Simulation summary

## Y2CoZn (P21/m)
r2SCAN results
net spin moment: 0.00 μ_B/atom

## CsCo2AsBr8 (R-3)
HSE06 results
calculated direct band gap: 3.26 eV

## BaFe2P2 (I4/mmm)
r2SCAN results
K_0: 63 GPa

## RbPdAs (C2/m)
r2SCAN+rVV10 results
mean atomic volume: 26.1 A^3/atom